Calculated properties

When Mo_i in 4H-SiC [No. 186] (4H polytype, charge +2, spin 1, about Cs symmetry, nucleus: C with 4 Si at 1.86 to 2.07 Å and 1 Mo at 2.13 Å, 2.13 Å from the atom with the most spin) is calculated with DD-PBE0 on HSE06 geometries (remark: the ground state is unsure), the isotropic HFCC for ¹³C is 1.35 MHz, the axial component b of the carbon-13 hyperfine tensor (A∥ = a + 2b) is -3.81 MHz and the spin density integrated over the atom's Voronoi cell is 0.179 electrons. When Mn on Si's site in zinc-blende SiGe [F-43m] (an ordered alloy, charge 0, spin 3/2, about C3v symmetry, nucleus: Ge with 3 Si at 2.37 to 2.40 Å and 1 Mn at 2.51 Å, 2.51 Å from the atom with the most spin, mean of 3 alike) is calculated with PBEsol on HSE06 geometries (remark: may be spin-contaminated; sensitive to the k-mesh; the isotropic part lacks core polarization), the isotropic ⁷³Ge hyperfine constant is 10.8 MHz and the anisotropic ⁷³Ge hyperfine coupling constant b (A∥ = a + 2b) is 2.03 MHz. We ran r²SCAN on an O atom (neighbours Zn at 1.94 Å (which has 3 O), Zn at 2.01 Å (4 O), Zn at 2.02 Å (4 O), Zn at 2.15 Å (4 O); 1.52 Å from the defect) at an O vacancy (charge +2; the missing O was bonded to 4 Zn; nearest metals Zn at 1.8 Å, Zn at 1.9 Å, Zn at 2.0 Å, Zn at 2.1 Å and Zn at 3.0 Å) in indium zinc oxide (amorphous, 1 In per 3 Zn) (remark: not checked against measurements; a learned potential made the glass; without the cell's charged background, about 0.2 eV higher per unit of positive charge; with the core hole its sign may differ) and found that its O 1s BE shift (initial state only) vs. mean O BE of the defect-free film is 0.69 eV and its change in the atom's initial-state O 1s binding energy on introducing the defect is 1.17 eV. We ran RPBE//rev-vdW-DF2 on SiH3SiH2 on Mo(321) with 6.3 preadsorbed I atoms per nm² (1.11 nm² cell) (remark: the same calculation in rev-vdW-DF2 missed its lab check on clean surfaces; the layer rearranges into a higher form than its reference, and a lower one may exist; an adsorbate has partly split) and found that its formation energy (reference species: SiH4(g), H2(g)) is -0.32 eV. When an ordered monolayer of the sulfonic acid C10H5F17O3S (R-SO3H → RSO3* + ½ H2, R = 1H,1H,2H,2H-perfluorodecyl) on bare Ag(111) surface is calculated with r2SCAN+rVV10 on rev-vdW-DF2 geometries (remark: not checked against measurements; a small difference, which magnifies errors), the energy change per molecule added on taking the packing density from 2.32 to 2.78 per nm² (negative if energy is released) is -2.7 eV and the energy change per molecule added on taking the packing density from 2.78 to 3.47 per nm² (negative if energy is released) is -2.5 eV. We ran dielectric-dependent r2SCAN hybrid on r2SCAN geometries on niobium replacing silicon at the Shockley partial of 90° character in Si [No. 227] (Burgers vector 1/6⟨112⟩, line along ⟨110⟩, glide plane (111), core structure: glide set, with the double-period reconstruction, one defect per 15.4 Å of line) (remark: the same calculation in r2SCAN missed its lab check) and found that its dislocation binding energy of the defect with charge 0, positive if attractive is 1.40 eV. We ran r2SCAN on HSE06 geometries on Ti_Hf in hafnon (HfSiO4) (charge -1, spin 1/2, about D2d symmetry, nucleus: Ti with 8 O at 2.12 to 2.27 Å, part of the defect and with the most spin) (remark: not checked against measurements) and found that its CQ(⁴⁷Ti) is 77.2 MHz. We ran HSE06 on the C_O-F_O associate in ordered Hf0.5Zr0.5O2 [No. 7] (polar orthorhombic phase, Hf and Zr in alternate (001) planes, charge 0, spin 1/2, on the O site with 1 Hf and 2 Zr at a mean 2.11 Å and the O site with 2 Hf and 2 Zr at a mean 2.19 Å, about C1 symmetry, nucleus: O with 2 Zr at 2.13 to 2.25 Å and 2 Hf at 2.15 to 2.25 Å, 2.55 Å from the atom with the most spin) (remark: this charge is never the stable one) and found that its p-projected spin magnetization within the atom's PAW sphere is 0.044 electrons. When CpH adsorbed on Rh(100) is calculated with rev-vdW-DF2 (remark: this method missed its lab check on binding energies), the G_ads (harmonic), 10 Pa, 200 °C is -1.32 eV, the G_ads (harmonic), 10 Pa, 300 °C is -1.04 eV and the G_ads (harmonic), 10 Pa, 400 °C is -0.77 eV. We ran HSE06 on r2SCAN geometries on Se-doped InGaZnO4 (R3m, 11.1% of Ga sites substituted, 1.4×10²¹ cm⁻³) (crystal with Ga and Zn in separate layers, periodic array of neutral dopants, at the undoped r2SCAN lattice, site symmetry m, no spin-orbit coupling) (remark: not checked against measurements; another form is close in energy, and other methods may prefer it) and found that its theoretical lowest maj.-spin in-gap IB mean energy, E − E_VBM is 0.21 eV, its theoretical lowest majority-spin in-gap impurity band, lower edge relative to the valence band maximum is 0.02 eV, its theoretical E_top − E_VBM of the lowest majority-spin in-gap impurity band is 0.24 eV, its degree of filling of the lowest majority-spin impurity band in the forbidden gap is 100 %, its Se site-projected fraction of the lowest majority-channel impurity band in the gap is 14 % and its Se-neighbor share of the lowest majority-spin in-gap impurity band is 54 %. When N_O at an (a+c)-type threading mixed dislocation in ZnO [No. 186] (Burgers vector 1/3⟨11-23⟩, line along [0001], glide plane (1-100), lowest core structure found, one defect per 10.4 Å of line) is calculated with HSE06 on r2SCAN geometries (remark: not checked against measurements), the ground-state charge of the core-segregated defect with EF at the middle of the band gap is 2 e, the ground-state charge of the defect in bulk material away from the dislocation, EF at the middle of the band gap is 0.00 e, the +2/0 charge-state transition energy at the dislocation core, referenced to the bulk valence band edge is 1.39 eV, the 0/-1 charge-state transition energy at the dislocation core, referenced to the bulk valence band edge is 1.77 eV, the charge transition level ε(+1/0) in the bulk, relative to the VBM is 0.01 eV and the charge transition level ε(0/-1) in the bulk, relative to the VBM is 1.38 eV. We ran RPBE ΔSCF on r2SCAN+rVV10 geometries on an N atom (in CH3N; bonded to C, and to 3 W of the surface) of the adsorbed product of the step NMe2* → NMe* + CH3* (earlier: NMe2 is adsorbed alone) on bare W(110) (coverage 0.88 per nm²) (remark: not checked against measurements; the product may have lower forms) and found that its core-level N 1s binding-energy shift (relative to N bonded to H and 2 C in gaseous HNMe2, after adding the adsorbate-free surface's work function) is -2.58 eV. When substitutional Ge on the Nb site in amorphous NbN (mean over sites) is calculated with RPBE on r2SCAN geometries (remark: not checked against measurements; a learned potential made the glass; other atoms move most in some hops; some hops don't start from their lowest state; sites were chosen for an easy hop of the host's atom), the activation barrier for a jump into an adjacent vacant Nb site is 0.53 eV. We ran binary-encounter-Bethe (BEB) theory on G0W0 levels//ωB97X-D3(BJ) on gaseous TeH(vinyl) (name: hydrido(vinyl)tellurium) (remark: not checked against measurements) and found that its Maxwellian electron-impact ionization rate coefficient at Te = 2 eV is 7.7e-16 m³/s, its Maxwellian electron-impact ionization rate coefficient at Te = 3 eV is 4.6e-15 m³/s, its Maxwellian electron-impact ionization rate coefficient at Te = 5 eV is 2.3e-14 m³/s and its Maxwellian electron-impact ionization rate coefficient at Te = 10 eV is 9.8e-14 m³/s. We ran a mean-field microkinetic model on RPBE//rev-vdW-DF2 (worse than guessing on published processes) on thermal atomic layer deposition of TiSi2 from TiI4 followed by SiH3Cl on the Si/Ti-terminated (131) surface of C54-TiSi2 (indexed with a < b < c) (doses: 10 Pa for 2 s then 100 Pa for 10 s, with 5 s purges) (remark: this model missed its lab check; some by-products' volatility is assumed; saturation is unsure, as dense layers rebuild the surface; self-limited growth) and found that its net areal density of Si atoms added per cycle at 300 °C is 2.6 atoms/nm² and its net areal density of Ti atoms added per cycle at 300 °C is 1.3 atoms/nm². When RuO4 adsorbed on Ru(0001) precovered with 5.9 CO per nm² (1.02 nm² cell) is calculated with RPBE//rev-vdW-DF2 (remark: the same calculation in rev-vdW-DF2 missed its lab check on clean surfaces; an adsorbed state may be short-lived; it may split as it lands; a ligand has nearly left the adsorbed molecule), the weakening of adsorption relative to the clean surface (positive if weaker) is 1.51 eV. When the recoil ejection of AlF2 from the surface of rearranged form of amorphous Al2O3 with F, then modified (O replaced by 2 F: 0.9 per nm²) (kick along the outward normal to the group AlF2 as a whole, which has 2 Al-O bonds to the surface and whose Al lies 1.32 Å below the highest atom, 1.11 nm² cell at 0 K, one trajectory after a recoil of 15.64 eV) is calculated with r2SCAN molecular dynamics (remark: a learned potential made the glass), the maximum atomic displacement in the slab as the AlF2 clears the surface is 1.37 angstrom. We ran HSE06 ΔSCF on r2SCAN geometries on an In atom (with a share of the trapped electrons; neighbours O at 2.17, 2.18, 2.30 and 2.35 Å; nearest metal In at 2.87 Å; 4.0 Å from the defect) at interstitial H (charge -1; as a hydroxyl; nearest metals Ga at 2.4 Å, Ga at 2.4 Å, In at 3.0 Å, In at 3.0 Å and Zn at 3.3 Å) in a-InGaZnO (In:Ga:Zn = 3:1:1) (remark: not checked against measurements; a learned potential made the glass; metals trap two of the electrons, and in HSE06 such forms are almost never as stable as charge +1; includes a lasting rearrangement of the glass; without the cell's charged background, about 0.2 eV higher per unit of positive charge) and found that its In 3d core-level binding energy shift relative to the In average in the defect-free film is -0.12 eV. We ran DD-RSH-CAM on interstitial Ag in Al7BN8 [Cm] (an ordered alloy) (remark: this charge state isn't settled) and found that its shortest Ag–N separation, defect charge +5 is 2.22 angstrom, its shortest Ag–N separation, defect charge +4 is 2.18 angstrom, its shortest Ag–B separation, defect charge +1 is 1.99 angstrom, its shortest Ag–B separation, defect charge 0 is 2.04 angstrom and its shortest Ag–B separation, defect charge -1 is 1.99 angstrom. When the reaction [Ce(NO3)(H2O)7]²⁺ ⇌ [Ce(NO3)(OH)(H2O)6]⁺ + H⁺ in aqueous solution (ligand, in any protonation state: nitrate) is calculated with r2SCAN-D4/SMD//B3LYP-D4 with 12 explicit outer waters (remark: the same calculation in ωB97M-V/SMD missed its lab check; the method's mean absolute error on like measurements is 2.6 log units; Ce's f orbital was held fixed, which can move it by several kJ/mol), the acid dissociation exponent at 25 °C is 7.5. When the reaction AsH3(g) + Cl* → AsH2* + HCl(g) (exchange with a surface group; the molecule's H atom bonds to the surface group's Cl atom, and the rest of the molecule stays on the surface) at a surface In atom on otherwise clean InP(111)A-(2×2) (a neighbouring P bears H, 1.80 nm² cell) is calculated with r2SCAN+rVV10 (remark: not checked against measurements), the pre-reaction adsorption energy, negative when bound is -0.56 eV, the net reaction energy including product desorption, from separated reactants to separated products is 0.95 eV, the ΔE_rxn from the separated reactants to the adsorbed products, prior to desorption is 0.46 eV and the E_des of the gaseous product is 0.50 eV. When a vacuum-separated HfO2 (111) slab containing 5 cation layers and constructed from the monoclinic structure (space group P21/c) (with 3 HCl taken up on each face per 49 Å² cell) is calculated with r2SCAN+rVV10 (remark: not checked against measurements), the ⟨d(Cl–cation)⟩ for surface Cl bound to 1 cation is 2.47 angstrom, the ⟨q_Bader⟩ for surface Cl coordinated by 1 cation is -0.66 e, the ⟨M–O⟩ bond length of 3-coordinated surface O atoms is 2.08 angstrom, the mean net Bader charge of surface O coordinated to 3 metal atoms is -1.29 e, the ⟨M–O⟩ bond length of 4-coordinated surface O atoms is 2.19 angstrom and the mean net Bader charge of surface O coordinated to 4 metal atoms is -1.34 e. We ran harmonic transition-state theory on rev-vdW-DF2 on the reaction Hf(HCl)(NH2)Cp2Cl* → Hf(NH2)Cp2Cl* + HCl* on Hf/N-terminated HfN(100) (remark: this method missed its lab check on barriers; an adsorbate's ring lies on the surface, and has nearly left its metal; only an estimate, as no saddle converged; a reactant or product has no intact minimum; further bonds break past the saddle) and found that its log10 of the rate constant of the forward reaction in s⁻¹ at 200 °C is 11.8, its log10 of the rate constant of the forward reaction in s⁻¹ at 300 °C is 11.8 and its log10 of the rate constant of the forward reaction in s⁻¹ at 400 °C is 11.9. We ran optB88-vdW//rev-vdW-DF2 on the reaction Ti(CH3)2Cp2* → Ti(CH3)Cp2* + CH3* on N/Ti-terminated TiN(100) (remark: the same calculation in rev-vdW-DF2 missed its lab check; the barrier may be too low, as DFT didn't follow the whole path) and found that its activation energy from the adsorbed reactant is 0.40 eV and its apparent activation energy relative to the gas-phase reactant is -0.65 eV. We ran LAK on r2SCAN geometries on an In atom (bonded to 5 O; to 6 O without the defect; 2.06 Å from the defect) at an O vacancy with one H 2.1 Å away (charge -1; as H on metal; the missing O was bonded to 3 In; the metals nearest to the vacant site are In at 1.8 Å, In at 2.1 Å, In at 2.5 Å, In at 3.7 Å and In at 3.7 Å) in a-InGaZnO (In:Ga:Zn = 3:1:2) (remark: such values missed their lab check, which had only other elements; a learned potential made the glass; the structure isn't a minimum in HSE06; it may ionize in a larger cell; metals trap two of the electrons, and in HSE06 such forms are almost never as stable as charge +1) and found that its ¹¹⁵In NQCC (C_Q) is 257 MHz. We ran LAK on r2SCAN geometries on an O atom (bonded to 3 In; to 3 In and 1 Zn without the defect; 2.77 Å from the defect) at an O vacancy holding one H (charge +1; as H on metal; the missing O was bonded to 3 In; nearest metals In at 2.0 Å, In at 2.3 Å, In at 2.4 Å, In at 3.1 Å and In at 3.2 Å) in indium zinc oxide (amorphous, 2 In per 1 Zn) (remark: such values missed their lab check; a learned potential made the glass; the structure isn't a minimum in HSE06) and found that its ¹⁷O quadrupolar coupling constant C_Q is 4.23 MHz. We ran r2SCAN with a full core hole on an O atom (neighbours Zn at 1.88 Å (which has 4 O), Zn at 1.95 Å (4 O), Zn at 1.97 Å (4 O), Zn at 2.34 Å (5 O)) in gallium zinc oxide (amorphous, 1 Ga per 5 Zn) (defect-free, quenched sample 2, 1 eV broadening, energy scale calibrated to ZnO's measured peak) (remark: such values missed their lab check; a learned potential made the glass) and found that its photon energy at which the O K-edge absorption cross section first reaches 0.25 Mb is 531.91 eV, its spectral centroid Ec of the oxygen K-edge absorption in the range 528 to 548 eV is 538.42 eV, its photon energy of the 1st of 3 absorption maxima at the oxygen K edge is 534.6 eV, its absorption peak position E_peak at the O K edge (peak 2 of 3) is 536.7 eV and its position of the 3rd of 3 oxygen K-edge X-ray absorption peaks is 544.5 eV. When Mg on Al's site next to Mg on Al's site in wurtzite AlN [P63mc] (charge 0, spin 1, about Cs symmetry, nucleus: Al with 4 N at 1.87 to 1.91 Å, 4.43 Å from the atom with the most spin, mean of 2 alike) is calculated with PBEsol on HSE06 geometries, the e²qQ/h of ²⁷Al is 4.32 MHz and the spin density integrated over the atom's Voronoi cell is 0.000 electrons. When the ligand transfer O* + CF4 → O-CF3* + F*, which hands F to a top Y atom (originally bonded to 5 O) on pristine bixbyite Y2O3(111) surface (1.94 nm² cell) is calculated with r2SCAN+rVV10 (remark: not checked against measurements), the binding energy of the reactant on the surface before reaction (negative if bound) is -0.42 eV. When an O atom (of a hydroxyl; neighbours Ga at 1.92 Å (which has 5 O), Ga at 2.04 Å (5 O); H at 0.973 Å; 0.97 Å from the defect) at interstitial H (charge +1; as a hydroxyl; nearest metals Ga at 2.4 Å, Ga at 2.4 Å, Ga at 2.7 Å, Ga at 2.8 Å and Ga at 3.0 Å) in amorphous In-Ga oxide (In:Ga = 1:2) is calculated with r2SCAN with half a core hole (remark: such values missed their lab check; a learned potential made the glass; includes a lasting rearrangement of the glass), the O K-edge onset energy relative to that of the same atom in the defect-free cell is 1.77 eV and the O K-edge XAS spectral centroid relative to that of the same atom in the absence of the defect is 1.29 eV. We ran rev-vdW-DF2//r2SCAN+rVV10 on the reaction O-Si(OEt)3* + O3 → O-Si(OEt)2(OCHMe-OOOH)* (oxidant's insertion; following O-H* + Si(OEt)4 → O-Si(OEt)3* + EtOH; the grafted Si is bonded to one O of the surface) on α-cristobalite SiO2(101) with single silanols (one OH per surface Si) at 4.9 per nm² (1.63 nm² cell) (remark: not checked against measurements; one determinant describes ozone poorly) and found that its activation energy from the adsorbed state is 0.56 eV, its transition-state energy relative to the separated reactants is 0.28 eV, its reverse activation energy is 2.53 eV and its max(Ej − Ei) over all states i and later states j of the reaction path is 0.56 eV. When the protonolysis reaction MoCl3I(g) + HI(g) → MoCl2I2(g) + HCl(g) is calculated with PBE0-D3(BJ)//ωB97X-D3(BJ) (remark: the same calculation in ωB97M-V missed its lab check on transition metals' reaction enthalpies), the enthalpy change of the reaction at 298 K is -10.4 kJ/mol.